compound & space group & case & method & result \\
\hline
rhombohedral BaTiO$_{3}$ & - & substitutional Pt impurity at the Ti site & DD-RSH-CAM & distance from the Pt atom to its nearest neighbour, O (charge +4) 1.93 Å; displacement of the Pt atom from the lattice site (charge +4) 0.30 Å; distance from the Pt atom to its nearest neighbour, O (charge +2) 1.93 Å; displacement of the Pt atom from the lattice site (charge +2) 0.24 Å; distance from the Pt atom to its nearest neighbour, O (charge +1) 1.91 Å; displacement of the Pt atom from the lattice site (charge +1) 0.21 Å \\
HfSiO4 & I41/amd & Pt on Hf's site & DD-RSH-CAM & distance from the Pt atom to its nearest neighbour, O (charge -4) 1.94 Å; displacement of the Pt atom from the lattice site (charge -4) 1.52 Å \\